Crystal  Symmetry  System  Method  Remark  Oxygen 1s core-electron binding energy minus its value at the same site in the defect-free lattice [eV]  O 1s core-level binding energy shift relative to the average over O sites in the perfect crystal [eV]  Initial-state term of ΔEB(O 1s) (defective minus perfect crystal, same site) [eV]  Final-state term of the O 1s CLS (referenced to the equivalent site in the defect-free bulk) [eV]
InGaZnO4  P2/m, No. 10  Ag incorporated on the Ga sublattice, Ga and Zn ordered in rows, charge -2, atom: O with 1 Ga at 1.81 Å, 2 Zn at 1.90 to 2.05 Å and 1 Ag at 2.29 Å, 2.3 Å from the defect  r2SCAN ΔSCF  such values missed their lab check  -1.51  -1.24  -1.40  -0.11